Formula; Space group; Functional; Real part of the dielectric constant at a wavelength of 633 nm; Imaginary part of the dielectric function at 633 nm
LaNiIr; Imma; r2SCAN meta-GGA; -5.6; 20
Pt6Al2B; #225; r2SCAN meta-GGA; 8.8; 39
MgRh14Ir; #123; r2SCAN meta-GGA; -39; 30
BaLaNi2; #38; r2SCAN meta-GGA; -0.13; 17
La6ON5; C2/m; r2SCAN meta-GGA; 5.3; 2.6
La8Co2Ru; #12; r2SCAN meta-GGA; -6.2; 21
ScZnGe2; I4/mmm; r2SCAN meta-GGA; 2.7; 25
YMgInGe2; #156; r2SCAN meta-GGA; 10; 22
Lu3SnC; #221; r2SCAN meta-GGA; 9.5; 15
SrAg6Si2; P4/mmm; r2SCAN meta-GGA; -6.4; 15
LaRu2C2; #70; r2SCAN meta-GGA; 12; 21
La4Sb2TeS; Imma; r2SCAN+rVV10; 7.6; 5.4
Rh4Ir4Pt; #139; r2SCAN meta-GGA; -33; 36
PdTl2; I4/mcm; r2SCAN meta-GGA; -17; 17
ZrAuZn4; #191; r2SCAN meta-GGA; -2.5; 17
Sr8PdGe2; C2/m; r2SCAN meta-GGA; 0.43; 11